Computed values

compound  symmetry  theory  remark  result
Cd3ZnTe4  I-42m  Stillinger-Weber (force field)  -  Hill-averaged shear modulus G<sub>H</sub> 20.29 GPa; Young's modulus (Voigt–Reuss–Hill average) 52.94 GPa; C<sub>11</sub> 66.42 GPa; C<sub>12</sub> 34.36 GPa; C<sub>13</sub> 34.67 GPa; C<sub>33</sub> 66.52 GPa
intermetallic RuZnCd<sub>5</sub>  Immm  PET-OMat-S (machine-learned potential)  -  Hill-averaged shear modulus G<sub>H</sub> 32.49 GPa; Young's modulus (Voigt–Reuss–Hill average) 85.55 GPa; maximum zone-centre vibrational frequency of the computational cell 196.6 cm^-1; Poisson's ratio (Voigt–Reuss–Hill average) 0.317; longitudinal wave velocity of the polycrystalline aggregate 3.776 km s⁻¹; speed of sound (shear waves, polycrystal) 1.956 km s⁻¹
HgZn<sub>2</sub>S<sub>2</sub>Se  R3m  MACE-MPA-0 (machine-learned potential)  -  Hill-averaged shear modulus G<sub>H</sub> 20.03 GPa; Young's modulus (Voigt–Reuss–Hill average) 53.46 GPa; C<sub>11</sub> 76.59 GPa; C<sub>12</sub> 38.61 GPa; C<sub>13</sub> 37.21 GPa; C<sub>33</sub> 110.6 GPa
Pb<sub>4</sub>At<sub>7</sub>I  Cm  rVV10  -  Hill-averaged shear modulus G<sub>H</sub> 7.13 GPa; Young's modulus (Voigt–Reuss–Hill average) 18.80 GPa; maximum zone-centre vibrational frequency of the computational cell 108.5 cm^-1; enthalpy of mixing ΔH<sub>mix</sub> from the P63mc end members PbAt<sub>2</sub> and PbI<sub>2</sub> 0.367 meV per atom; Poisson's ratio (Voigt–Reuss–Hill average) 0.319; directional harmonic mean hole mass ⟨1/m<sub>h</sub>*⟩⁻¹ 0.426 m_0
Ca3Bi3As2PS3  Cm  PBEsol  -  Hill-averaged shear modulus G<sub>H</sub> 35.37 GPa; Young's modulus (Voigt–Reuss–Hill average) 88.18 GPa; Poisson's ratio (Voigt–Reuss–Hill average) 0.246; longitudinal wave velocity of the polycrystalline aggregate 4.278 km s⁻¹; speed of sound (shear waves, polycrystal) 2.482 km s⁻¹; θ<sub>D</sub> from elastic constants 281.6 K
intermetallic AuCu<sub>4</sub>  I4/mmm  EAM (force field)  doubtful: it relaxed to a cell whose proportions differ from the given one's by over 8%  Hill-averaged shear modulus G<sub>H</sub> 53.06 GPa; Young's modulus (Voigt–Reuss–Hill average) 144.4 GPa; C<sub>11</sub> 249.7 GPa; C<sub>12</sub> 112.7 GPa; C<sub>13</sub> 158.3 GPa; C<sub>33</sub> 200.5 GPa
ordered Y<sub>2</sub>NBr<sub>2.5</sub>Cl<sub>0.5</sub>  Cm  SevenNet-l3i5+D3(BJ) (machine-learned potential)  -  Hill-averaged shear modulus G<sub>H</sub> 15.67 GPa; Young's modulus (Voigt–Reuss–Hill average) 39.03 GPa; maximum zone-centre vibrational frequency of the computational cell 564.2 cm^-1; enthalpy of mixing ΔH<sub>mix</sub> from the C2/m end members Y<sub>2</sub>NCl<sub>3</sub> and Y<sub>2</sub>NBr<sub>3</sub> -3.586 meV per atom; Poisson's ratio (Voigt–Reuss–Hill average) 0.246; longitudinal wave velocity of the polycrystalline aggregate 3.175 km s⁻¹
Pb2CdSe2Te  Immm  MACE-MPA-0 (machine-learned potential)  -  Hill-averaged shear modulus G<sub>H</sub> 13.79 GPa; Young's modulus (Voigt–Reuss–Hill average) 37.40 GPa; Poisson's ratio (Voigt–Reuss–Hill average) 0.356; longitudinal wave velocity of the polycrystalline aggregate 2.852 km s⁻¹; speed of sound (shear waves, polycrystal) 1.349 km s⁻¹; θ<sub>D</sub> from elastic constants 146.0 K